{"compound": "Hf3Fe", "space_group": "Pm-3n", "method": "PET-OMat-S (machine-learned potential)", "remark": "not the ground state", "formation energy [eV per atom]": 0.14}
{"compound": "intermetallic AgCeCu2", "space_group": "P63/mmc", "method": "MACE-MPA-0 (machine-learned potential)", "formation energy [eV per atom]": -0.09}
{"compound": "intermetallic NbCo2Sn", "space_group": "Fm-3m", "method": "GGA-PBEsol", "formation energy [eV per atom]": -0.17}
{"compound": "V3Se2Te4", "space_group": "P-6m2", "method": "HSE", "remark": "doubtful: it includes the strain energy of another functional's geometry", "formation energy [eV per atom]": -0.58}
{"compound": "MgZn3Se4", "space_group": "Cm", "system": "Cm order with 46% unlike pairs", "method": "HSE", "formation energy [eV per atom]": -1.00}
{"compound": "intermetallic La3FeSn", "space_group": "P4mm", "method": "HSE", "remark": "doubtful: it includes the strain energy of another functional's geometry", "formation energy [eV per atom]": -0.16}
{"compound": "intermetallic Ni2AuIn", "space_group": "Pm-3m", "method": "PET-OMat-S (machine-learned potential)", "formation energy [eV per atom]": -0.05}
{"compound": "intermetallic Ru2CuAl", "space_group": "P4/mmm", "method": "HSE", "remark": "doubtful: it includes the strain energy of another functional's geometry", "formation energy [eV per atom]": -0.17}
{"compound": "high-temperature tetragonal NbPO5", "method": "GGA-PBEsol", "formation energy [eV per atom]": -2.56}
{"compound": "lithium sodium bismuth telluride (LiNaBi2Te4)", "space_group": "P2/m", "method": "GGA-PBEsol", "formation energy [eV per atom]": -0.51}
{"compound": "magnesium aluminum bromide (MgAlBr6)", "space_group": "Fm-3m", "method": "AM05", "formation energy [eV per atom]": -1.08}
{"compound": "HfSiC2", "space_group": "Pmm2", "method": "optB88-vdW", "remark": "doubtful: it includes the strain energy of another functional's geometry", "formation energy [eV per atom]": 0.38}
{"compound": "ordered ZnS0.2Te0.8", "space_group": "I-4", "method": "WC", "formation energy [eV per atom]": -0.37}
{"compound": "lanthanum rhodium telluride (La3RhTe2)", "space_group": "I4/mmm", "method": "r²SCAN", "formation energy [eV per atom]": -1.45}
{"compound": "CdGeSe", "space_group": "P3m1", "method": "DFT-LDA", "formation energy [eV per atom]": -0.07}
{"compound": "platinum selenide (Pt4Se)", "space_group": "P-421c", "method": "DFT-LDA", "remark": "doubtful: it includes the strain energy of another functional's geometry", "formation energy [eV per atom]": 0.26}
{"compound": "calcium lanthanum tantalum oxide (Ca2LaTaO6)", "space_group": "R-3", "method": "SevenNet-l3i5 (machine-learned potential)", "formation energy [eV per atom]": -3.11}
{"compound": "CeHI2", "space_group": "R3m", "method": "r²SCAN+D3(BJ)", "formation energy [eV per atom]": -1.57}
{"compound": "intermetallic Hf3Pt2FeAl3", "space_group": "P-62m", "method": "HSE", "formation energy [eV per atom]": -0.83}
{"compound": "intermetallic RhSn2", "space_group": "Fm-3m", "method": "DFT-LDA", "formation energy [eV per atom]": -0.44}
{"compound": "Ti6CuTeSe", "space_group": "P-6", "method": "rMS-RPBEl", "remark": "doubtful: it includes the strain energy of another functional's geometry", "formation energy [eV per atom]": -0.48}
{"compound": "Al6C3N2", "space_group": "R-3m", "method": "TPSS", "remark": "doubtful: it includes the strain energy of another functional's geometry", "formation energy [eV per atom]": -0.60}
{"compound": "titanium palladium silicide (TiPd5Si)", "space_group": "P4/mmm", "method": "DFT-LDA", "remark": "doubtful: it includes the strain energy of another functional's geometry", "formation energy [eV per atom]": -0.72}
{"compound": "ordered Zr0.75Ti0.25Te2", "space_group": "C2/m", "method": "rev-vdW-DF2", "formation energy [eV per atom]": -0.84}